Simulation summary

1. interstitial metal atom, Nb, in a-SiN:H with hydrogen concentration of 20 at.%, total cell charge +2, mean over cells of the lowest-energy site: r2SCAN (remark: this method missed its lab check; the glass is a bond-switching model) distance between Nb and the closest atom 1.87 Å
2. an extra Nb atom in amorphous Si3N4, charge +1, mean over cells' lowest sites: r2SCAN (remark: this method missed its lab check; a learned potential made the glass; the guest binds to a flaw of the glass in some cells) distance between Nb and the closest atom 2.03 Å